First-principles data

r2SCAN+U predicts that Ca2Cu(PO4)2 in P-1, #2 has a shear modulus of 27 GPa and a Young's modulus of 73 GPa.